Calculated properties

Formula & Symmetry & System & Theory & Remark & Result \\
\hline
MgLaLuSe4 & I4mm & - & DFT-PBEsol & - & hole effective mass m_h* harmonically averaged over directions 0.583 m₀ \\
half-Heusler TiPtGe & F-43m & (001)-plane biaxial strain: -0.8% & DFT-PBE & - & hole effective mass m_h* harmonically averaged over directions 0.646 m₀; strain energy 1.284 meV per atom; average in-plane normal stress (+ tensile, − compressive) -1.432 GPa \\
CsNaCl2 & Cmcm & - & DFT-PBEsol & - & hole effective mass m_h* harmonically averaged over directions 1.389 m₀; G_H 9.79 GPa; Young's modulus E in the Hill approximation 25.03 GPa; isotropic Poisson ratio (VRH) 0.279; longitudinal sound velocity v_l (polycrystalline) 3.184 km s⁻¹ \\
lanthanum(III) phosphate & Cmcm & - & DFT (LDA) & - & hole effective mass m_h* harmonically averaged over directions 1.711 m₀ \\
Na3Cl2I & P-6m2 & - & DFT-PBE & - & hole effective mass m_h* harmonically averaged over directions 0.623 m₀ \\
Ga4PAs3 & P3m1 & at a pressure of 6 GPa & PW91 & - & hole effective mass m_h* harmonically averaged over directions 0.150 m₀ \\
Li4Br3Cl & Pm-3m & - & DFT-PBE & - & hole effective mass m_h* harmonically averaged over directions 1.172 m₀ \\
KLaTi2O6 & Amm2 & - & DFT-PBE & doubtful & hole effective mass m_h* harmonically averaged over directions 1.361 m₀ \\
Au2CdMnCl6 & R3 & - & DFT-PBEsol & doubtful & hole effective mass m_h* harmonically averaged over directions 1.406 m₀ \\
SnGeS2Se2 & Pm & - & PBE+D3(BJ) & doubtful: the gap is so narrow that the bands may be inverted & hole effective mass m_h* harmonically averaged over directions 0.579 m₀ \\
LaScO3 & I4/mcm & - & PW91 & - & hole effective mass m_h* harmonically averaged over directions 0.803 m₀ \\
titanium orthosilicate & P2/c & at a pressure of 16 GPa & rVV10 & doubtful & hole effective mass m_h* harmonically averaged over directions 1.553 m₀ \\
LuScTa2O8 & P2 & -2.25% biaxial strain parallel to (001), zero out-of-plane strain & DFT-PBEsol & - & hole effective mass m_h* harmonically averaged over directions 2.241 m₀; strain energy 15.57 meV per atom; average in-plane normal stress (+ tensile, − compressive) -9.017 GPa \\
Na2LaYO4 & C2/m & -2% axial strain in the [100] direction & DFT-PBE & - & hole effective mass m_h* harmonically averaged over directions 1.506 m₀; strain energy 1.811 meV per atom; axial stress under uniaxial loading (tensile positive) -1.808 GPa \\
CdZnGe4O10 & Amm2 & - & DFT (LDA) & doubtful & hole effective mass m_h* harmonically averaged over directions 1.299 m₀ \\
Li8SiGeO8 & Amm2 & -0.5% uniaxial strain along [010] & PBE+D3 & doubtful & hole effective mass m_h* harmonically averaged over directions 2.977 m₀ \\